1. C3H6N4O (space group P21/c): r2SCAN+rVV10 shifted to the HSE06 gap refractive index extrapolated to infinite wavelength 1.63, high-frequency relative permittivity 2.64, index of refraction n for 589 nm light 1.64, long-wavelength refractive-index anisotropy 0.111, birefringence (λ = 589 nm) 0.116, Abbe no. 54
2. Li3In3CrCl8 (space group C2/m, no. 12): DFT-HSE06 calculated min. direct gap 1.60 eV
3. Sr5Pa5O18 (space group P-1, no. 2): DFT-HSE06 calculated min. direct gap 0.46 eV
4. TlMgRu2O8 (space group C2/m, no. 12): DFT-r2SCAN product of resistivity and electron mean free path along the least favourable axis 163 ×10⁻¹⁶ Ω m², spin polarization of the current 100 %
5. Sr5TaN4F2 (space group Amm2, no. 38): DFT-r2SCAN K/μ 2.29, longitudinal elastic wave velocity (vl) 4.52 km/s, transverse sound velocity 2.37 km/s, vm 2.65 km/s, θ_Debye 297 K, minimum lattice thermal conductivity 0.73 W/m-K
6. K2Tb2US6 (space group C2/m, no. 12): DFT-HSE06 (remark: 4f levels left out) calculated bandgap energy 2.81 eV
7. C8H9NO9Zn (space group P-1, no. 2): r2SCAN+rVV10 shifted to the HSE06 gap principal refractive index at 589 nm (27° from a) 1.59, 589 nm refractive index along an indicatrix axis inclined at 33° to b 1.85, refractive index (589 nm, 35° from c) 2.00
8. C5H9Cl2O3V (space group C2/c, no. 15): r2SCAN+rVV10 formation energy -0.66 eV atom⁻¹
9. CaNi4Al8 (space group I4/mmm, no. 139): DFT-r2SCAN mean atomic volume 14.2 Å^3/atom
10. Zr4TiRh5 (space group P4/mmm, no. 123): DFT-r2SCAN λ_dip (reflectance) 480 nm, minimum reflectance of the dip 42 %
11. TaNb3W2Mo6 (space group Immm): DFT-r2SCAN per-atom electron population of the occupied Ta(5d) states 3.9, barycentre of the filled part of the Ta 5d band referenced to the Fermi energy -2.17 eV, per-atom electron population of the occupied Nb(4d) states 4.2, barycentre of the filled part of the Nb 4d band referenced to the Fermi energy -2.31 eV, per-atom electron population of the occupied W(5d) states 4.9, barycentre of the filled part of the W 5d band referenced to the Fermi energy -2.47 eV
12. η-carbide Mo3Ni3C: DFT-r2SCAN d ln M/d ln V 14.3, bulk modulus under hydrostatic loading 282 GPa
13. K2LiCrCl6 (space group P-3m1, no. 164): r2SCAN+U+rVV10 largest spin magnetic moment in an atom-centered sphere 2.73 Bohr magnetons
14. BaDyFe4O7 (space group P1, no. 1): r2SCAN+U effective mass of holes at an angle of 7° to [111] 3.0 m₀, effective mass of holes at an angle of 12° to [1−11] 3.5 m₀, effective mass of holes at an angle of 12° to [1−1−1] 7.3 m₀
15. Sr2ZnSn3 (space group Cm): DFT-r2SCAN PDOS(EF) of strontium 4d orbitals per eV per atom of Sr 0.36, PDOS(EF) of zinc 3d orbitals per eV per atom of Zn 0.006, PDOS(EF) of tin 5s orbitals per eV per atom of Sn 0.034, PDOS(EF) of tin 5p orbitals per eV per atom of Sn 0.18
16. MgCo (space group Fd-3m, no. 227): DFT-r2SCAN on-site magnetic moment m_Mg -0.06 Bohr magnetons
17. Cs3La2PuS6 (space group C2/m): r2SCAN+rVV10 mean atomic volume 31.6 Å^3/atom
18. NaAuSiH6 (space group P1, no. 1): r2SCAN + spin-orbit coupling spin-orbit-induced spin splitting in the valence band 0.00 meV, spin-splitting coefficient αVB 0.12 eV Å, SOC-induced conduction-band spin splitting 87 meV, linear spin-splitting coefficient of the conduction band 0.62 eV Å
19. ScMgGaSn (space group Pmmm): DFT-r2SCAN formation energy -0.43 eV atom⁻¹
20. TiVInC (space group P-6m2, no. 187): DFT-r2SCAN main component Vzz of the EFG tensor at Ti 3.16 ×10²¹ V/m², η of the EFG at Ti 0.00, size of the Ti NMR quadrupolar coupling CQ 18.9 MHz, maximum titanium nuclear quadrupole resonance (NQR) frequency 4.05 MHz, main component Vzz of the EFG tensor at V 1.20 ×10²¹ V/m², η of the EFG at V 0.00
21. Cs2PbSnI6 (space group P4/mmm, no. 123): r2SCAN+rVV10 convex hull distance ΔE_hull 46 meV atom⁻¹, cohesion energy 2.77 eV atom⁻¹, density 4.68 g cm⁻³, formation energy per atom including spin-orbit coupling -1.053 eV atom⁻¹
22. Zr2BSe (space group R-3m): DFT-r2SCAN bandwidth of hyperbolic dispersion 0.60 eV, average interband ε₂ between 800 and 2500 nm 4.7
23. Sc5Sb2As2 (space group Cmce, no. 64): DFT-r2SCAN main component Vzz of the EFG tensor at Sb -6.45 ×10²¹ V/m², η of the EFG at Sb 0.68, size of the Sb NMR quadrupolar coupling CQ 84.6 MHz, maximum antimony nuclear quadrupole resonance (NQR) frequency 23.6 MHz, main component Vzz of the EFG tensor at As -1.15 ×10²¹ V/m², η of the EFG at As 0.47
24. CH3O4PZn (space group R-3, no. 148): r2SCAN+rVV10 splitting of the top two valence bands 0.00 eV
25. VMnRh2 (space group P4/mmm): DFT-r2SCAN d ln M/d ln V 1.78, bulk modulus under hydrostatic loading 173 GPa
26. NiPd5Pt6 (space group Immm, no. 71): DFT-r2SCAN magnitude of the Ni spin magnetic moment with spin-orbit coupling 1.16 Bohr magnetons, magnitude of the Pd spin magnetic moment with spin-orbit coupling 0.15 Bohr magnetons, magnitude of the Pt spin magnetic moment with spin-orbit coupling 0.21 Bohr magnetons, spin contribution to the total magnetic moment with SOC 3.04 μB per formula unit
27. TlBa2LaCu2O7 (space group Pmm2, no. 25): r2SCAN+U magnetic moment per atom 0.00 μB/atom
28. ThRu3Si2 (space group P6/mmm, no. 191): DFT-r2SCAN per-atom electron population of the occupied Th(6d) states 2.6, barycentre of the filled part of the Th 6d band referenced to the Fermi energy -2.60 eV, per-atom electron population of the occupied Th(5f) states 0.6, barycentre of the filled part of the Th 5f band referenced to the Fermi energy -1.67 eV, per-atom electron population of the occupied Ru(4d) states 7.5, barycentre of the filled part of the Ru 4d band referenced to the Fermi energy -2.45 eV
29. Sr2AgCuF8 (space group P-1): r2SCAN+U convex hull distance ΔE_hull 33 meV atom⁻¹, density 4.58 g cm⁻³
30. Li5In4 (space group P-3m1, no. 164): DFT-r2SCAN lightness in the CIE L*a*b* color space 80, colour parameter a* 0.00, CIELAB b* -4, CIE 1976 a,b chroma 4
31. DyRuSi (space group Pnma, no. 62): DFT-r2SCAN mean atomic volume 17.7 Å^3/atom
32. LiNi2Sn (space group Fm-3m): DFT-r2SCAN bare Drude plasma energy 6.50 eV, energy of the lowest plasmon mode 15.17 eV, Q_LSP (−ε′/ε″) at 633 nm 0.41, absorptance averaged over the solar spectrum in the opaque limit 39 %, daylight transmission at 10 nm thickness 42 %, average interband ε₂ between 800 and 2500 nm 9.5